Simulation summary

initially clean Ge(100)-p(2×2) (asymmetric dimers) with 6.3 HCl/nm² added, recoil ejection of Cl from the surface, topmost Cl, bonded to 1 surface Ge atom, initial velocity along the outward normal, 1.28 nm² supercell, T = 0 K
functional: DFT-r2SCAN
remark: Bader's method divides the host's own bonds unreliably
mean partial charge from Bader analysis on the germanium attached to it before momentum transfer: 1.20 e